Computed values

According to r²SCAN, ScFe<sub>6</sub>Ga<sub>6</sub> [#71] has a lightness (L*) of 78, a CIELAB a* (+ red, − green) of 1, a b* of 6 and a CIELAB chroma C* of 6.

At the r²SCAN level, CaSc2MgAu4 [R-3m] shows a lightness (L*) of 78, a CIELAB a* (+ red, − green) of 1, a b* of 9 and a CIELAB chroma C* of 9.

According to r²SCAN, Au<sub>2</sub>ZnAl<sub>6</sub> [#71] has a lightness (L*) of 69, a CIELAB a* (+ red, − green) of 0.00, a b* of -18 and a CIELAB chroma C* of 18.

According to r²SCAN, Sc<sub>2</sub>Fe<sub>3</sub>Al [#194] has a lightness (L*) of 79, a CIELAB a* (+ red, − green) of 0.00, a b* of 0.00 and a CIELAB chroma C* of 0.00.

At the r²SCAN level, CaYGa [#62] shows a lightness (L*) of 78, a CIELAB a* (+ red, − green) of -2, a b* of 3 and a CIELAB chroma C* of 4.

According to r²SCAN, La6Ru2Ga [C2/m] has a lightness (L*) of 81, a CIELAB a* (+ red, − green) of -2, a b* of 1 and a CIELAB chroma C* of 2.

At the r²SCAN level, Zr3Pd2CuAl3 [P-62m] shows a lightness (L*) of 81, a CIELAB a* (+ red, − green) of -3, a b* of 3 and a CIELAB chroma C* of 4.

At the r²SCAN level, Hf<sub>6</sub>Sn<sub>2</sub>As [#189] shows a lightness (L*) of 81, a CIELAB a* (+ red, − green) of -7, a b* of 13 and a CIELAB chroma C* of 15.

At the r²SCAN level, PrIrIn<sub>5</sub> [#123] shows a lightness (L*) of 79, a CIELAB a* (+ red, − green) of 1, a b* of 1 and a CIELAB chroma C* of 1.

According to r²SCAN, Fe<sub>3</sub>Co<sub>3</sub>Si<sub>2</sub> [#47] has a lightness (L*) of 79, a CIELAB a* (+ red, − green) of -1, a b* of 3 and a CIELAB chroma C* of 3.

At the r²SCAN+rVV10 level, KReCl6 [F-43m] shows a lightness (L*) of 46, a CIELAB a* (+ red, − green) of 3, a b* of -15 and a CIELAB chroma C* of 16.

According to r²SCAN, Hf<sub>2</sub>GeP [#194] has a lightness (L*) of 77, a CIELAB a* (+ red, − green) of -4, a b* of 1 and a CIELAB chroma C* of 4.

At the r²SCAN+rVV10 level, La<sub>3</sub>ZrAs<sub>4</sub> [#65] shows a lightness (L*) of 68, a CIELAB a* (+ red, − green) of -2, a b* of 2 and a CIELAB chroma C* of 3.

At the r²SCAN level, Fe<sub>2</sub>Rh [#164] shows a lightness (L*) of 79, a CIELAB a* (+ red, − green) of 4, a b* of 0.00 and a CIELAB chroma C* of 4.

At the r²SCAN level, Y<sub>3</sub>Au<sub>2</sub>In<sub>4</sub> [#12] shows a lightness (L*) of 77, a CIELAB a* (+ red, − green) of 1, a b* of 2 and a CIELAB chroma C* of 2.

At the r²SCAN level, Sr5Sn4 [C2/m] shows a lightness (L*) of 74, a CIELAB a* (+ red, − green) of 0.00, a b* of -1 and a CIELAB chroma C* of 1.

According to r²SCAN, Y<sub>2</sub>ScRu [#44] has a lightness (L*) of 75, a CIELAB a* (+ red, − green) of -2, a b* of 1 and a CIELAB chroma C* of 2.

According to r²SCAN, VNiPt<sub>4</sub> [#65] has a lightness (L*) of 88, a CIELAB a* (+ red, − green) of 0.00, a b* of 0.00 and a CIELAB chroma C* of 0.00.

At the r²SCAN level, La8PtGa2 [C2/m] shows a lightness (L*) of 84, a CIELAB a* (+ red, − green) of -1, a b* of 1 and a CIELAB chroma C* of 1.

At the r²SCAN level, TiPd<sub>2</sub>Au [#123] shows a lightness (L*) of 78, a CIELAB a* (+ red, − green) of 6, a b* of -5 and a CIELAB chroma C* of 8.

At the r²SCAN level, Ni<sub>3</sub>Cu [#65] shows a lightness (L*) of 84, a CIELAB a* (+ red, − green) of 1, a b* of 3 and a CIELAB chroma C* of 4.

According to r²SCAN, Zr<sub>6</sub>Sn<sub>2</sub>C [#225] has a lightness (L*) of 75, a CIELAB a* (+ red, − green) of 0.00, a b* of 2 and a CIELAB chroma C* of 2.

According to r²SCAN, Y3Mg3Ir2Pt [P-62m] has a lightness (L*) of 80, a CIELAB a* (+ red, − green) of 3, a b* of 0.00 and a CIELAB chroma C* of 3.

According to r²SCAN+rVV10, Pt3Rh2Se10 [P-3m1] has a lightness (L*) of 75, a CIELAB a* (+ red, − green) of 4, a b* of -2 and a CIELAB chroma C* of 4.